DFT results

When an Os_Zr center in monoclinic ZrO2 (No. 14) (M_tot = 1 μ_B at q = -3, M_tot = 0 μ_B at q = -4, metastable state at q = -4) is calculated with HISS (remark: one charge is never the lowest (negative U); it has rearranged away from the named sites; the host also self-traps holes; such values missed their lab check), the emission width at 0 K (hole capture at charge -4) is 0.52 eV.
When a Zr_Hf-H_i pair in monoclinic HfO2 (No. 14) (M_tot = 1 μ_B at q = 0, M_tot = 0 μ_B at q = -1, metastable state at q = -1) is calculated with HISS (remark: one charge is never the lowest (negative U); a lower electronic state was found; the host also self-traps holes; such values missed their lab check), the emission width at 0 K (hole capture at charge -1) is 0.50 eV.
We ran HISS on a Se_C center in 4H-SiC (No. 186) (hexagonal C site, spin moment 1 μB in charge state +1 and 0 μB in charge state 0) (remark: such values missed their lab check) and found that its emission width at 0 K (hole capture at charge 0) is 0.53 eV.
When a Ti_i center in wurtzite GaN (No. 186) (total spin moment of 0 μB in the +4 charge state and 1 μB in the +3 charge state) is calculated with DD-r2SCAN (remark: an unsure charge correction; such values missed their lab check), the emission width at 0 K (electron capture at charge +4) is 0.47 eV.
When an Al_Ga-v_O pair in ZnGaInO4 (No. 10) (cation-ordered model, O sublattice site surrounded by 1 Ga + 3 In at 2.15 Å on average, spin moment 1 μB at charge +1 and 0 μB at charge 0, higher-energy local minimum at charge 0) is calculated with DD-r2SCAN (remark: one charge is never the lowest (negative U); the pair isn't bound at some charges; such values missed their lab check), the emission width at 0 K (hole capture at charge 0) is 0.45 eV.
When Au on Si's site next to In on Si's site in diamond cubic Si (Fd-3m) (net spin 2 μB at charge 0 and 1 μB at charge -1) is calculated with DD-r2SCAN (remark: the spin is unsure; such values missed their lab check), the emission width at 0 K (electron capture at charge 0) is 0.10 eV and the emission width at 0 K (hole capture at charge -1) is 0.10 eV.
When a S_O-v_O pair in alpha-quartz SiO2 (M_tot = 1 μ_B at q = +1, M_tot = 0 μ_B at q = 0, metastable state at q = 0) is calculated with DD-r2SCAN (remark: one charge is never the lowest (negative U); such values missed their lab check), the emission width at 0 K (electron capture at charge +1) is 0.69 eV and the emission width at 0 K (hole capture at charge 0) is 0.68 eV.
We ran HISS on a Re_Si center in β-Si3N4 (No. 176) (total spin moment of 0 μB in the -3 charge state and 1 μB in the -4 charge state) (remark: one charge is never the lowest (negative U); an unsure charge correction; such values missed their lab check) and found that its emission width at 0 K (hole capture at charge -4) is 0.53 eV.
When a Ti_Ga center in zinc-blende GaAs (No. 216) (total spin moment of 1 μB in the 0 charge state and 2 μB in the -1 charge state) is calculated with DFT (r2SCAN) (remark: one charge would lose its carrier to a band; such values missed their lab check), the emission width at 0 K (hole capture at charge -1) is 0.09 eV.
We ran HISS on a Mn_Ga center in β-Ga2O3 (No. 12) (Ga site surrounded by 6 O atoms averaging 2.00 Å away, m_tot(q = 0) = 4 μB, m_tot(q = -1) = 5 μB) (remark: the host also self-traps holes; such values missed their lab check) and found that its emission width at 0 K (hole capture at charge -1) is 0.61 eV.
We ran hybrid DFT (HSE06) on a W_Hf center in ordered Hf0.5Zr0.5O2 (No. 7) (total spin moment of 1 μB in the -5 charge state and 0 μB in the -6 charge state) (remark: one charge is never the lowest (negative U); the same atoms are lower as another defect; a lower electronic state was found; an unsure charge correction; the host also self-traps holes; such values missed their lab check) and found that its emission width at 0 K (hole capture at charge -6) is 0.42 eV.
When a v_Ge center in diamond-cubic Ge (No. 227) (total spin moment of 2 μB in the -2 charge state and 1 μB in the -3 charge state) is calculated with DFT (r2SCAN) (remark: the spin is unsure; one charge would lose its carrier to a band; depends on the cell's size; such values missed their lab check), the emission width at 0 K (hole capture at charge -3) is 0.04 eV.